First-principles data

compound  space group  case  functional  remark  result  expt.
RbIF6  R-3  -  r2SCAN+D3(BJ)-ATM  doubtful  directionally averaged hole effective mass (harmonic mean) 6.090 m₀  -
Ag5Al  P4/mmm  P = 1.5 GPa  PBEsol  without LO-TO splitting  maximum zone-center phonon frequency (no LO-TO splitting) 258 cm⁻¹  -
CdGa4P4S  R3m  -  HLE16  -  calculated Eg (direct) 2.015 eV  -
AgLiHgSiS4  I-4  -  PBEsol  -  compression modulus 54 GPa  -
Pt3S2Se2Te2  Cm  -  HSE06  -  calculated VBM–CBM gap 0.0 eV  -
Sc4S4TeSe  Imm2  -  LDA  doubtful  average electron effective mass 3.28 m₀  -
MgAg2GeS4  I-4  -  PET-MAD-S 1.6 (machine-learned potential)  -  G_VRH 15.01 GPa; Hill Young's modulus EH 41.24 GPa; C11 68.27 GPa; C12 49.21 GPa; C13 48.14 GPa; C33 64.17 GPa  -
LaPdSi  P-6m2  -  HSE06  -  E_form -1.0 eV/atom  -
indium arsenate  Cmmm  -  SevenNet-0 (machine-learned potential)  -  V/N 12 Å³/atom  -
In2PTe  P4/mmm  -  r²SCAN  -  ρ 6.319 g/cm^3; avg. NN distance rNN 2.901 Å; average nearest-neighbor distance around Te (CN = 6) 2.944 Å; average nearest-neighbor distance around P (CN = 6) 2.944 Å  -
Ca3PdAg2  P4/mmm  -  LDA  -  E_form -0.4 eV/atom  -
Y2PBi  P4/nmm  -  rMS-RPBEl  -  E_form -1.0 eV/atom  -
HfTiZrPd  P4mm  -  PBEsol  -  resistivity–mean free path product in the basal plane 10.81 10⁻¹⁶ Ω m²; polycrystalline Poisson's ratio ν (Hill average) 0.327; longitudinal sound velocity vl (polycrystalline) 4.543 km/s; vt (polycrystal) 2.301 km/s; elastic Debye temperature θD 290.9 K  -
BaP  P-62m  keeping the CaP lattice  HSE06  -  calculated Eg (direct) 0.629 eV  -
Al2PBi  I-42d  -  PET-OMat-S (machine-learned potential)  -  frequency of the lowest Γ-point optical mode (negative values denote imaginary frequencies) 60.77 cm⁻¹  -
lanthanum nickel carbide  Amm2  -  LDA  -  V/N 13 Å³/atom  -
HfSnTe4  I-4  -  LDA  -  V/N 35 Å³/atom  -
CsZnGaF6  P312  keeping the CsZnAlF6 lattice  DSH  -  calculated VBM–CBM gap 11.8 eV  -
K2MgCdBi2  P-4m2  -  r²SCAN  without LO-TO splitting  maximum zone-center phonon frequency (no LO-TO splitting) 223 cm⁻¹  -
L10 CoPt  P4/mmm  -1% uniaxial strain along [001]  r²SCAN  -  average lateral strain 0.303 %  -
Pb5SnTe6  P-3m1  -  GFN1-xTB (tight binding)  -  G_VRH 51.26 GPa; Hill Young's modulus EH 131.0 GPa; C11 169.2 GPa; C12 35.75 GPa; C13 88.00 GPa; C33 120.9 GPa  -
InB3N4  Cm  under biaxial strain of +1% in the (001) plane, other dimensions fixed  HSE06  -  calculated VBM–CBM gap 1.9 eV  -
NbVO5  Pmn21  +0.8% biaxial strain in the (001) plane  vdW-DF3-opt1  -  strain-induced change in total energy 0.839 meV/atom; mean biaxial stress (tension positive) 1.434 GPa  -
Hf2N2Se  Immm  -  r²SCAN  -  V/N 17 Å³/atom  -
gallium oxide  P63/mmc  -  r²SCAN  -  unit cell dimension a 3.144 Å; c-axis length 11.90 Å; ρ 6.110 g/cm^3; avg. NN distance rNN 1.942 Å  Ga2O3 (α, R-3c): density = 6.4 g/cm³
CdB2SiO6  R-3  keeping the CdB2GeO6 lattice  r²SCAN  without LO-TO splitting  maximum zone-center phonon frequency (no LO-TO splitting) 1207 cm⁻¹  -
NbCuSn  P63/mmc  -  r²SCAN  -  frequency of the lowest Γ-point optical mode (negative values denote imaginary frequencies) 72.16 cm⁻¹  -
NbRhNi  P63/mmc  -  r²SCAN  without LO-TO splitting  maximum zone-center phonon frequency (no LO-TO splitting) 260 cm⁻¹  -
Ga3AlAsBi3  Pmm2  -  BLYP  -  mean density of states in a window of roughly ±0.2 eV centred on EF 0.052 states/eV per atom  -
TiAlC2  P4/mmm  -  PBEsol+DMFT  -  largest local d moment surviving at long times in the paramagnet 0.011 Bohr magnetons; highest instantaneous on-site magnetic moment of the d electrons 1.460 Bohr magnetons; mass enhancement m*/m 1.015  -
LiYTe2  R3m  -  rVV10  -  E_form -1.0 eV/atom  -
Ba3In2O6  I4/mmm  biaxial ε∥ = +1%, (110) plane  BEEF-vdW  -  calculated Eg (direct) 1.285 eV  -